Computed values

The point defect $\mathrm{Cd_{i}}$ in HgCdS$_{2}$ (space group Pmn2$_{1}$) (at the allowed chemical potentials that minimize its formation energy) was studied in r2SCAN+rVV10 with HSE06 band edges (remark: further charges may be stable), where its formation energy with the Fermi level at midgap equals 1.04 eV.